Simulation summary

1. Ba2Sr2Bi2O in I4/mmm: DFT-LDA direction-averaged hole mass m_h (harmonic mean) 0.179 m₀
2. trigonal Bi4Sb2Se3 in #164: PBEsol+D3(BJ) direction-averaged hole mass m_h (harmonic mean) 0.064 m₀